We ran DFT (PBEsol) on a (010) slab of orthorhombic titanium monosilicide (TiSi) [Cmmm] (12.4 Å film) and found that its mean NN distance is 2.620 Å, its film thickness (nucleus to nucleus) is 10.47 Å and its minimum distance between any two atoms is 2.619 Å.

When a 2D sheet of MnP2SnSe4S2 is calculated with DFT (r2SCAN), the net spin moment is 0.50 μ_B/atom.

When orthorhombic AlGa3As3Sb [Pmm2] is calculated with PET-MAD-S 1.6 (machine-learned potential), the Voigt–Reuss–Hill shear modulus is 38.11 GPa, the Young's modulus E in the Hill approximation is 94.68 GPa, the highest zone-center phonon frequency of the computed cell is 352.7 cm-1, the mixing energy relative to Al4As3Sb and Ga4As3Sb in the Pmm2 structure is -9.367 meV per atom, the Poisson's ratio from the Hill-averaged bulk and shear moduli is 0.242 and the calculated Vickers hardness (empirical relation) is 5.755 GPa.

When Ga6As5Sb [R3] is calculated with PET-OMAD-S (machine-learned potential), the bulk modulus K is 60 GPa.

We ran DFT (r2SCAN) on cubic KRbWCl6 [F-43m] and found that its E_f is -1.54 eV atom⁻¹.

When a (100) slab of monoclinic InAlO3 [C2/m] (12.8 Å film) is calculated with DFT (LDA), the electron affinity is 4.76 eV.

We ran RPBE on a (100) film of TaW (about 10 Å thick, with Nb for the outermost Ta) and found that its density of states N(E) averaged over approximately EF ± 0.2 eV is 1.295 states/eV per atom.

We ran DFT (PBE) on the (110) surface of TaRu2Al [P4/mmm] (6.6 Å film) and found that its mean NN distance is 2.613 Å, its film thickness (nucleus to nucleus) is 4.622 Å and its minimum distance between any two atoms is 2.545 Å.

We ran DFT (LDA) on monoclinic ZrSnS4 [C2/m] (remark: doubtful: it includes the strain energy of another functional's geometry) and found that its E_f is -1.02 eV atom⁻¹.

When a (11-20) slab of rhombohedral B2NP [R3m] (7.2 Å film) is calculated with DFT (PBEsol), the E_surf is 0.72 J/m2.

We ran DFT (PBEsol) on a film, in (100) orientation, of GaAl2As3 (about 8 Å thick ({110} on the underlying cubic axes), with Sb for the outermost As) and found that its IP is 4.55 eV.

When a (11-20) slab of rhombohedral ordered Ge0.25Si0.75 [R3m] (9.7 Å film, hydrogen-capped) is calculated with HSE06@PBE, the electron affinity is 3.31 eV.

We ran PBE+D3(BJ) on a sheet of InTe [P63/mmc] (1 layer) and found that its cleaving energy is 0.30 J/m2.

When a (010) slab of orthorhombic In3AsSb2 [Imm2] (20.7 Å film) is calculated with PBE0+D3(BJ), the calculated energy gap is 1.13 eV.

We ran DFT (LDA) on a film, in (001) orientation, of sodium chloride (NaCl) (about 14 Å thick, with Ag for the outermost Na) and found that its IP is 5.99 eV.

We ran optB88-vdW on a neutral platinum vacancy (VPt) (next to 2 S, 4 Se and 2 Ta) in monoclinic TaPt3S2Se6 [Pm] (36-atom cell, from the pure elements) (remark: doubtful: it includes the strain energy of another functional's geometry) and found that its defect formation energy is 1.36 eV.